DFT results

Te2Se (#5) / r2SCAN+D3(BJ) (remark: doubtful) / cell length a: 7.470 angstrom
ordered Sn0.5Ge1.5SiN4 (#6), Ga substituting for Si (site 1 of 2), 1 in 4 / GGA-PBEsol / cell length a: 8.054 angstrom / lattice parameter b: 3.098 angstrom / lattice parameter c: 8.152 angstrom / average distance from the dopant site to its 4 nearest neighbors: 1.900 angstrom / change in cell volume per atom: 2.180 %